DFT results

BiLaCaTe in R3m was studied in r2SCAN+rVV10, where its energy spacing of the two uppermost valence bands equals 0.00 eV.

Na4KH5 in C2/m was studied in r2SCAN, where its energy spacing of the two uppermost valence bands equals 0.04 eV.

Tl3POS3 in P6_3 was studied in r2SCAN+rVV10, where its energy spacing of the two uppermost valence bands equals 0.00 eV.

cesium hypophosphite in Pnma was studied in r2SCAN, where its energy spacing of the two uppermost valence bands equals 0.00 eV.

Within r2SCAN+rVV10, BiTl3Sb2Te6 in C2/m is found to have an energy spacing of the two uppermost valence bands of 0.78 eV.

Within r2SCAN+rVV10, PtGeSe3 in C2/m is found to have an energy spacing of the two uppermost valence bands of 0.54 eV.

Within r2SCAN+rVV10, SnN2F4 in P-1 is found to have an energy spacing of the two uppermost valence bands of 0.26 eV.

Within r2SCAN+rVV10, In2RaTe4 in I422 is found to have an energy spacing of the two uppermost valence bands of 0.00 eV.

PbCs2GeO4 in Pmmn was studied in r2SCAN, where its energy spacing of the two uppermost valence bands equals 0.00 eV.

In(NO3)3·5H2O in C2/c was studied in r2SCAN+rVV10, where its energy spacing of the two uppermost valence bands equals 0.00 eV.

Tl3YB2O6 in P-3m1 was studied in r2SCAN, where its energy spacing of the two uppermost valence bands equals 0.18 eV.

Within r2SCAN, Rh3GaNa4S8 in R-3m is found to have an energy spacing of the two uppermost valence bands of 0.00 eV.